Calculations on Ge_2O≡Ge dangling bond near the Ge(001)/Al2O3 interface (0.3 Å into the Ge from interface 2, the lower (001) face of Ge against Al2O3, total charge 0, reaction: Ge-H + HF → Ge-F + H2) with HISS (remark: one path at one site in one model; the reactants have a lower arrangement; not checked against measurements) yield an energy barrier from the initial state to the transition state of 1.53 eV.